r²SCAN run on Cs2RbAlH6 in Fm-3m finished: H 1s orbital occupancy per atom = 1.4, centre of gravity of the occupied H 1s states with respect to the top of the valence band = -1.50 eV
r²SCAN+rVV10 run on Ge₃As₂Te₆ in R3m finished: As 4p orbital occupancy per atom = 3.1, DOS-weighted average of E − EF over occupied As 4p states = -4.37 eV, Te 5s orbital occupancy per atom = 1.8, DOS-weighted average of E − EF over occupied Te 5s states = -11.58 eV, Te 5p orbital occupancy per atom = 4.0, DOS-weighted average of E − EF over occupied Te 5p states = -3.27 eV
r²SCAN run on NaCaAlF6·H2O in P21/c finished: F 2p orbital occupancy per atom = 5.7, centre of gravity of the occupied F 2p states with respect to the top of the valence band = -1.82 eV
r²SCAN run on SrPd₃Si in Imma finished: Pd 4d orbital occupancy per atom = 9.4, DOS-weighted average of E − EF over occupied Pd 4d states = -3.07 eV, Si 3p orbital occupancy per atom = 3.0, DOS-weighted average of E − EF over occupied Si 3p states = -3.40 eV
r²SCAN+rVV10 run on ScInS₃ in P2₁/m finished: Sc 3d orbital occupancy per atom = 1.6, In 5s orbital occupancy per atom = 0.9, centre of gravity of the occupied In 5s states with respect to the top of the valence band = -6.36 eV, In 5p orbital occupancy per atom = 1.5, S 3p orbital occupancy per atom = 4.7, centre of gravity of the occupied S 3p states with respect to the top of the valence band = -2.04 eV
r²SCAN run on Ba₂Au₄ZnGe₃ in P4̄m2 finished: Ba 5p orbital occupancy per atom = 6.0, DOS-weighted average of E − EF over occupied Ba 5p states = -13.50 eV, Au 5d orbital occupancy per atom = 9.7, DOS-weighted average of E − EF over occupied Au 5d states = -4.91 eV, Zn 3d orbital occupancy per atom = 10, DOS-weighted average of E − EF over occupied Zn 3d states = -7.71 eV
r²SCAN+rVV10 run on C₁₀H₁₂N₂O₂S in P1̄ finished: C 2p orbital occupancy per atom = 2.7, centre of gravity of the occupied C 2p states with respect to the top of the valence band = -5.14 eV, H 1s orbital occupancy per atom = 0.7, centre of gravity of the occupied H 1s states with respect to the top of the valence band = -5.96 eV, O 2p orbital occupancy per atom = 4.5, centre of gravity of the occupied O 2p states with respect to the top of the valence band = -4.52 eV
r²SCAN run on Pd₆AuIn in C2/m finished: In 5p orbital occupancy per atom = 1.9, DOS-weighted average of E − EF over occupied In 5p states = -3.61 eV
r²SCAN+U run on SrVO3 in Cmcm finished: V 3d orbital occupancy per atom = 3.0, centre of gravity of the occupied V 3d states with respect to the top of the valence band = -3.50 eV, O 2p orbital occupancy per atom = 5.0, centre of gravity of the occupied O 2p states with respect to the top of the valence band = -3.81 eV
r²SCAN+rVV10 run on C₁₇H₁₅BrO in C2 finished: C 2p orbital occupancy per atom = 2.8, centre of gravity of the occupied C 2p states with respect to the top of the valence band = -4.49 eV, H 1s orbital occupancy per atom = 0.7, centre of gravity of the occupied H 1s states with respect to the top of the valence band = -5.43 eV, O 2p orbital occupancy per atom = 4.6, centre of gravity of the occupied O 2p states with respect to the top of the valence band = -3.90 eV
r²SCAN run on Y3MgRhIr2In2 in Amm2 finished: Y 4d orbital occupancy per atom = 2.0, DOS-weighted average of E − EF over occupied Y 4d states = -2.51 eV, Rh 4d orbital occupancy per atom = 8.6, DOS-weighted average of E − EF over occupied Rh 4d states = -2.31 eV, Ir 5d orbital occupancy per atom = 8.2, DOS-weighted average of E − EF over occupied Ir 5d states = -2.35 eV
r²SCAN run on Ca₆Al₂N in I4/mmm finished: Al 3p orbital occupancy per atom = 3.4, DOS-weighted average of E − EF over occupied Al 3p states = -0.87 eV, N 2p orbital occupancy per atom = 4.9, DOS-weighted average of E − EF over occupied N 2p states = -2.75 eV
r²SCAN+U+rVV10 run on Rb₂MnI₂Cl₄ in I4/mmm finished: Rb 4p orbital occupancy per atom = 6.0, centre of gravity of the occupied Rb 4p states with respect to the top of the valence band = -10.11 eV, Mn 3d orbital occupancy per atom = 5.1, centre of gravity of the occupied Mn 3d states with respect to the top of the valence band = -4.30 eV, I 5p orbital occupancy per atom = 5.3, centre of gravity of the occupied I 5p states with respect to the top of the valence band = -1.38 eV
r²SCAN run on Nb₇Au in P4/mmm finished: Nb 4d orbital occupancy per atom = 4.2, DOS-weighted average of E − EF over occupied Nb 4d states = -1.87 eV, Au 5d orbital occupancy per atom = 9.4, DOS-weighted average of E − EF over occupied Au 5d states = -5.53 eV
r²SCAN+rVV10 run on C₁₃H₇Cl₃O₃ in P1̄ finished: Cl 3p orbital occupancy per atom = 5.0, centre of gravity of the occupied Cl 3p states with respect to the top of the valence band = -3.48 eV
r²SCAN run on LaMnIrGe₂ in I4̄m2 finished: La 5d orbital occupancy per atom = 2.3, DOS-weighted average of E − EF over occupied La 5d states = -2.78 eV, La 4f orbital occupancy per atom = 0.2, DOS-weighted average of E − EF over occupied La 4f states = -2.13 eV, Mn 3d orbital occupancy per atom = 5.6, DOS-weighted average of E − EF over occupied Mn 3d states = -3.12 eV
r²SCAN+rVV10 run on CsRb₂TlCl₄ in P2/m finished: Cs 5p orbital occupancy per atom = 6.0, centre of gravity of the occupied Cs 5p states with respect to the top of the valence band = -6.32 eV, Rb 4p orbital occupancy per atom = 6.0, centre of gravity of the occupied Rb 4p states with respect to the top of the valence band = -8.85 eV, Tl 6s orbital occupancy per atom = 1.9, centre of gravity of the occupied Tl 6s states with respect to the top of the valence band = -2.93 eV
r²SCAN run on Mn3Ir in P4/mmm finished: Mn 3d orbital occupancy per atom = 5.5, DOS-weighted average of E − EF over occupied Mn 3d states = -3.42 eV, Ir 5d orbital occupancy per atom = 8.2, DOS-weighted average of E − EF over occupied Ir 5d states = -3.22 eV
r²SCAN run on LaInGaSn in Pmmm finished: Sn 5s orbital occupancy per atom = 1.4, DOS-weighted average of E − EF over occupied Sn 5s states = -7.06 eV, Sn 5p orbital occupancy per atom = 2.4, DOS-weighted average of E − EF over occupied Sn 5p states = -2.47 eV
r²SCAN+rVV10 run on HgCdSe₂ in Pmn2₁ finished: Hg 5d orbital occupancy per atom = 10, centre of gravity of the occupied Hg 5d states with respect to the top of the valence band = -6.46 eV, Cd 4d orbital occupancy per atom = 10, centre of gravity of the occupied Cd 4d states with respect to the top of the valence band = -8.14 eV, Se 4p orbital occupancy per atom = 5.1, centre of gravity of the occupied Se 4p states with respect to the top of the valence band = -2.30 eV
r²SCAN run on ZrVSn in P4/nmm finished: Sn 5p orbital occupancy per atom = 3.2, DOS-weighted average of E − EF over occupied Sn 5p states = -2.79 eV
r²SCAN run on CaLaMgAl in F4̄3m finished: La 5d orbital occupancy per atom = 2.8, DOS-weighted average of E − EF over occupied La 5d states = -1.58 eV, La 4f orbital occupancy per atom = 0.1, DOS-weighted average of E − EF over occupied La 4f states = -0.78 eV, Al 3p orbital occupancy per atom = 2.8, DOS-weighted average of E − EF over occupied Al 3p states = -1.38 eV
r²SCAN+rVV10 run on TlPaCl6 in R-3 finished: Tl 6s orbital occupancy per atom = 2.0, centre of gravity of the occupied Tl 6s states with respect to the top of the valence band = -2.57 eV, Tl 6p orbital occupancy per atom = 0.6, Pa 6d orbital occupancy per atom = 2.5, Pa 5f orbital occupancy per atom = 1.6, centre of gravity of the occupied Pa 5f states with respect to the top of the valence band = -1.38 eV
r²SCAN+rVV10 run on Cs₆Au₂ClF₃ in C2/m finished: F 2p orbital occupancy per atom = 5.8, centre of gravity of the occupied F 2p states with respect to the top of the valence band = -4.08 eV